orthorhombic Pb3SSe2(001) (Immm, no. 71), 19.2 Å thick by r2SCAN -> mean nearest-neighbour distance 2.949 Å, separation of the film's two opposite outermost atomic planes 17.26 Å, shortest nearest-neighbor distance 2.805 Å
orthorhombic VNb(100) (Cmmm, no. 65), 9.6 Å thick by PBE -> mean nearest-neighbour distance 2.597 Å, separation of the film's two opposite outermost atomic planes 7.847 Å, shortest nearest-neighbor distance 2.507 Å
ordered Sc0.5Al0.5N, film with its surfaces parallel to the (110) planes, ~8 Å thick ({100} of the parent cubic lattice), outermost Sc replaced by Ga by LDA -> mean nearest-neighbour distance 2.036 Å, vertical distance between the top and bottom atoms 6.492 Å, first-neighbor distance from a substitutional site to the film's host atoms 2.029 Å
orthorhombic Cu2Ni(100) (Immm, no. 71), 3.7 Å thick by PBEsol -> mean nearest-neighbour distance 2.388 Å, separation of the film's two opposite outermost atomic planes 2.410 Å, shortest nearest-neighbor distance 2.255 Å
rhombohedral ordered CdSe0.25Te0.75(11-20) (R3m, no. 160), 6.9 Å thick by PBE -> mean nearest-neighbour distance 2.754 Å, separation of the film's two opposite outermost atomic planes 5.109 Å, shortest nearest-neighbor distance 2.620 Å
LaTi2TaO8 (I-4m2), (100) surface, 10.6 Å film by PBE -> mean nearest-neighbour distance 1.879 Å, separation of the film's two opposite outermost atomic planes 9.442 Å, shortest nearest-neighbor distance 1.710 Å
cubic NiVP(110) (F-43m, no. 216), 9.5 Å thick by PBEsol -> mean nearest-neighbour distance 2.275 Å, separation of the film's two opposite outermost atomic planes 7.660 Å, shortest nearest-neighbor distance 2.212 Å
hcp Cd (P63/mmc), (10-11) surface, 9.5 Å film by PBE -> mean nearest-neighbour distance 3.004 Å, shortest nearest-neighbor distance 3.004 Å
monoclinic Mo2W2STe7 (Pm, no. 6), two-dimensional crystal, 1L by PBE+D3(BJ) -> mean nearest-neighbour distance 2.657 Å, vertical distance between the top and bottom atoms 10.67 Å, lattice constant a 3.391 Å, unit-cell edge length b 6.273 Å
HfMoP (P-62m), (10-10) surface, 18.0 Å film by PBE -> mean nearest-neighbour distance 2.567 Å, separation of the film's two opposite outermost atomic planes 16.47 Å, shortest nearest-neighbor distance 2.417 Å
trigonal GaInNSb(11-20) (P3m1, no. 156), 7.8 Å thick by PBEsol -> mean nearest-neighbour distance 2.132 Å, separation of the film's two opposite outermost atomic planes 7.335 Å, shortest nearest-neighbor distance 1.848 Å
trigonal Mg2Li(10-10) (P-3m1, no. 164), 8.2 Å thick by PBEsol -> mean nearest-neighbour distance 3.026 Å, separation of the film's two opposite outermost atomic planes 6.195 Å, shortest nearest-neighbor distance 2.960 Å
trigonal ordered In0.75Al0.25N(11-20) (P3m1, no. 156), 6.9 Å thick by PBEsol -> mean nearest-neighbour distance 2.001 Å, separation of the film's two opposite outermost atomic planes 5.488 Å, shortest nearest-neighbor distance 1.801 Å
trigonal GaInSSe (P3m1, no. 156), two-dimensional crystal, 2L by PBE+D3(BJ) -> mean nearest-neighbour distance 2.513 Å, vertical distance between the top and bottom atoms 13.07 Å, average layer spacing d_avg 8.030 Å
Mo3SeS2Te3, sheet by r2SCAN -> mean nearest-neighbour distance 2.536 Å, vertical distance between the top and bottom atoms 3.509 Å, lattice constant a 5.872 Å, average bond length from Se to its 3 closest atoms 2.567 Å, average bond length from S to its 3 closest atoms 2.426 Å
ZrNiSi2 (Pmn21), (010) surface, 11.3 Å film by PBEsol -> mean nearest-neighbour distance 2.425 Å, separation of the film's two opposite outermost atomic planes 9.543 Å, shortest nearest-neighbor distance 2.308 Å